Computed values

At the r2SCAN+rVV10 level, the reaction SiH4(g) → SiH3* + H* (dissociative adsorption; SiH3 goes to the Ga adatom and H to the N rest atom) at an adatom and the nearest rest atom (bare Ga and bare N) on clean GaN(000-1) with a 2×2 Ga-adatom reconstruction (periodic surface cell, 1.05 nm²) shows a d_Si-Ga (new bond, final state) of 2.37 Å and a d_H-N (new bond, final state) of 1.02 Å.